{"compound": "Ga9Nb4Zn", "space_group": "Cmmm", "method": "DFT-PBEsol", "atomic volume [Å^3/atom]": 16.7}
{"compound": "Al5Li", "space_group": "Cmcm", "method": "DFT (r2SCAN)", "mean imaginary relative permittivity ε″ due to interband transitions in the 800–2500 nm range": 109.3, "average 700–1350 nm optical absorption per particle volume for a small spherical nanoparticle in water [μm² per μm³]": 1.1, "average 400–700 nm optical absorption per particle volume for a small spherical nanoparticle in water [μm² per μm³]": 3.6}
{"compound": "N6ScTi5", "space_group": "C2/m", "method": "DFT (r2SCAN)", "ΔEf [eV/atom]": -1.98}
{"compound": "NaO2Ti", "space_group": "P63/mmc", "method": "r2SCAN, for the best-conducting or the mean polarisation", "lowest plasmon energy for the most conductive or the average polarisation [eV]": 2.00}